DFT results

1. Cs2MgZnSTe2 (Cm): DFT (PBEsol) hole effective mass (harmonic mean over directions) 0.576 m0, isotropic shear modulus μ (Hill approximation) 11.46 GPa, Young's modulus E in the Hill approximation 28.89 GPa, ν$_H$ 0.260, longitudinal sound speed in the polycrystalline material 2.810 km s⁻¹
2. In$_2$VAsO$_8$ (Amm2): DFT (PBEsol) (remark: doubtful) hole effective mass (harmonic mean over directions) 2.021 m0
3. Na$_2$Ga$_2$SeTe$_3$ (C2): DFT (LDA) hole effective mass (harmonic mean over directions) 0.358 m0
4. CdZn$_4$STe$_4$ (I$\bar{4}$): HLE16 hole effective mass (harmonic mean over directions) 0.408 m0
5. La4S2TeSeH4 (C2/m): DFT (LDA) hole effective mass (harmonic mean over directions) 0.745 m0
6. ZnSc$_2$HfO$_6$ (R$\bar{3}$): TM hole effective mass (harmonic mean over directions) 1.232 m0
7. Be$_2$CdZn$_2$Te$_5$ (R3m): DFT (r2SCAN) hole effective mass (harmonic mean over directions) 0.375 m0
8. ScAuF$_4$ (P4/mmm): rev-vdW-DF2 (remark: doubtful) hole effective mass (harmonic mean over directions) 3.993 m0
9. Pb$_2$SnZnTe$_4$ (Pm): MS2 hole effective mass (harmonic mean over directions) 0.365 m0
10. Al$_2$Se$_5$ (I4/m): rMGGAC hole effective mass (harmonic mean over directions) 0.843 m0
11. Ag$_2$CuVTe$_4$ (P$\bar{4}$2m): DFT (PBEsol) hole effective mass (harmonic mean over directions) 0.492 m0, isotropic shear modulus μ (Hill approximation) 11.68 GPa, Young's modulus E in the Hill approximation 30.36 GPa, stiffness matrix element C11 44.26 GPa, stiffness matrix element C12 14.14 GPa
12. SrTeF6 (C2/m): rev-vdW-DF2 (remark: doubtful) hole effective mass (harmonic mean over directions) 1.319 m0